interstitial C impurity at a Σ17 asymmetric high-angle grain boundary in bcc Mo (61.9°, (1 -5 5)/(-7 -1 1)), MLFF-screened site, rank 2 out of 64 counting from the most stable, areal solute concentration 0.71 atoms/nm² by r²SCAN (remark: not checked against measurements) -> segregation energy E_seg, referenced to the lowest-energy site in bulk Mo (negative means segregation is favorable) -2.04 eV